Computed values

SrBa₂Br₅Cl (No. 8) by DFT (r2SCAN) => ε_s 8
BaPtWO₆ (No. 149) by DFT-PBEsol => ε_s 15
LuAlTa2O8 (Cmmm) by DFT-PBEsol => ε_s 64
zinc-blende gallium nitride, [110]–[001] shear strain: +1.5% by DFT (r2SCAN) => ε_s 10; vs experiment: unstrained GaN (zincblende, F-43m): static permittivity 9.3
Ba₂La₄S₇O (No. 160) by DFT (r2SCAN) => ε_s 15
Be₂ZnCdSe₄ (No. 7) by DFT (r2SCAN) => ε_s 9
CaCdZn2S4 (Amm2), +0.75% uniaxial strain along [100] by DFT-PBEsol => ε_s 9
ZnSiN2 (I-42d), -1.2% biaxial strain in the (001) plane by DFT-PBEsol => ε_s 9
Mg2AlGa3O8 (R-3m), +4.5% shear strain between [11-20] and [1-100] by DFT-PBEsol => ε_s 10
Li₄CuNBrCl (No. 44), -1% (010) biaxial strain by DFT (r2SCAN) => ε_s 9
2H-gallium phosphide, P = 0.5 GPa by DFT (r2SCAN) => ε_s 11; vs experiment: GaP (zincblende, F-43m) at ambient pressure: static permittivity 11.1 (298 K)
LaYPd₂O₅ (No. 6) by r2SCAN+D3(BJ)-ATM => ε_s 17
Cs₂SiS₃ (No. 12), [010] axis strained by -2.25%, remaining dimensions unchanged by DFT (r2SCAN) => ε_s 7
Be₄TeSe₃ (No. 38) by DFT-PBEsol => ε_s 8
sodium hydrogen selenide (NaHSe) (No. 40) by DFT-PBEsol => ε_s 5
ZnTaVO₆ (No. 1), +1% (001) biaxial strain by DFT-PBEsol => ε_s 13